Calculated properties

Calculations on a two-dimensional crystal of ordered SnSe0.5Te0.5 (+1.2% in-plane biaxial strain) with HSE06 yield a mean nearest-neighbour (NN) spacing of 2.804 angstrom, a distance between the outermost atomic planes of 9.375 angstrom, a minimum first-shell distance around Se of 2.718 angstrom and a distance from selenium to the furthest atom in its first coordination sphere of 2.851 angstrom.

Calculations on Mo2Re2S3Te5 (P3m1) (at 2 GPa) with PBEsol yield an average DOS within approximately ±0.4 eV of the Fermi level of 0.466 states/eV per atom and a highest spin moment of any atom of 0.000 Bohr magnetons.

Calculations on Hf3Pt (Pm-3n) with MACE-MPA-0 (machine-learned potential) yield a bulk modulus K of 133 GPa.

Calculations on V3WCN2 (Imm2) (+2.4% biaxial strain in the (010) plane) with PBEsol+DMFT yield a max. long-lived d moment (PM state) of 0.308 Bohr magnetons, a largest unscreened (instantaneous) d-shell local moment of 1.821 Bohr magnetons and a ratio of the quasiparticle effective mass to the band mass of 1.353.

Calculations on the nickel boride NiB4 (No. 166) with HSE06 yield a stiffness matrix element C33 of 537.0 GPa, a stiffness matrix element C44 of 228.9 GPa, a ν (Hill average) of 0.226, a polycrystalline longitudinal elastic wave velocity vl of 10.30 km s⁻¹, a vt (polycrystal) of 6.126 km s⁻¹ and a Debye temperature from elastic wave velocities of 1046 K.

Calculations on Al6P4SbAs (No. 21) with PET-OMAD-S (machine-learned potential) yield a GH of 37.23 GPa, a VRH-averaged elastic modulus E of 95.54 GPa, a ν (Hill average) of 0.283, a HV (empirical estimate) of 5.622 GPa, a polycrystalline longitudinal elastic wave velocity vl of 6.384 km s⁻¹ and a vt (polycrystal) of 3.512 km s⁻¹.

Calculations on NbV4Co5 (P4/mmm) with PBEsol yield an average volume per atom of 11.7 Å^3/atom.

Calculations on Ga4Se3S (P63mc) (at 6 GPa) with AK13 yield a hole conductivity effective mass (directional harmonic mean) of 0.389 m₀.

With LDA, we obtain for As2S2Se (No. 166) a hole conductivity effective mass (directional harmonic mean) of 0.545 m₀.

With HSE06, we obtain for Ru2Rh4Ni5 (P-1) a ΔHf of 0.18 eV per atom.

With rev-vdW-DF2, we obtain for As2SSe2 (No. 166) (+2.4% uniaxial deformation along [11-20], cell otherwise fixed) (remark: doubtful: the gap is so narrow that the bands may be inverted) a hole conductivity effective mass (directional harmonic mean) of 0.224 m₀.

Calculations on the francium sodium silver sulfide Fr4NaAg3S4 (No. 12) (at a pressure of 1 GPa) with r2SCAN yield an electron effective mass m* of 0.62 m₀.

With PET-MAD-S 1.6 (machine-learned potential), we obtain for Ga5N2Sb3 (No. 8) an average volume per atom of 20.4 Å^3/atom.

Calculations on C7H9NO2S (P1) (+1.5% biaxial strain in the (100) plane) with GLLB-SC yield a computed lowest direct band-gap energy E_dir of 6.095 eV.

Calculations on the hafnium cobalt tin antimonide Hf8Co4SnSb3 (No. 8) with HSE06 yield a computed Eg of 0.00 eV.

Calculations on the V-Ru compound V5Ru3 (No. 123) (biaxially strained by +1.5% in the (001) plane) with HSE06 yield an average volume per atom of 13.3 Å^3/atom.

Calculations on GaBrF (P-1) with B3LYP yield a computed lowest direct band-gap energy E_dir of 3.966 eV.

Calculations on CrB-type NbB (Cmcm) (+2% uniaxial strain along [100]) with MN15-L yield an average DOS within approximately ±0.2 eV of the Fermi level of 0.233 states/eV per atom and an average vF of 5.999 10⁵ m/s.

Calculations on CoPt3GeSi3 (Pm) (-1.6% biaxial strain in the (010) plane) with PBEsol yield an average volume per atom of 14.1 Å^3/atom.

With PBEsol, we obtain for V5Ga4 (I4/mmm) (+2.25% biaxial strain in the (001) plane) an average DOS within approximately ±0.2 eV of the Fermi level of 0.548 states/eV per atom, a strain energy per atom of 7.511 meV per atom and an average in-plane stress (tensile positive) of 3.928 GPa.

Calculations on Zn4S3Te (R3m) with PBE0 yield a computed Eg of 1.84 eV.

With PBEsol, we obtain for GdCuAl4Ge2 (R-3m) (on the lattice of GdAuAl4Ge2) an average DOS within approximately ±0.2 eV of the Fermi level of 0.302 states/eV per atom, a near-EF spin polarization of -37.36 % and a highest spin moment of any atom of 6.957 Bohr magnetons.

Calculations on the vanadium cobalt silicide V5CoSi2 (No. 115) (+3.6% axial strain in the [110] direction) with r2SCAN yield an average DOS within approximately ±0.2 eV of the Fermi level of 0.739 states/eV per atom and a stress along the uniaxial loading direction (positive for tension) of 10.72 GPa.

With r2SCAN, we obtain for ordered Nb2Al0.5Ga0.5 (No. 65) an average volume per atom of 17.2 Å^3/atom.